| formula | case | theory | ²⁷Al CQ [MHz] | ηQ | site spin magnetisation (Voronoi-cell integration) [electrons] | s-orbital spin population in the atom's PAW sphere [electrons] | l = 1 component of the spin population in the atom's PAW sphere [electrons] | atomic d spin population ρd (PAW sphere) [electrons] |
|---|---|---|---|---|---|---|---|---|
| sapphire (Al2O3) | v_Al-F_O, charge 0, spin 1, about C1 symmetry, nucleus: Al with 6 O at 1.82 to 1.98 Å, 1.93 Å from the atom with the most spin | hybrid DFT (HSE06) | 3.18 | 0.70 | -0.006 | -0.003 | -0.004 | -0.001 |